DFT results

Crystal  Space group  Theory  Electron mass m* in the basal (ab) plane [m_e]  m_e* along c [m_e]
tetragonal BaCaSn  P4/nmm, no. 129  r²SCAN  0.16  1.3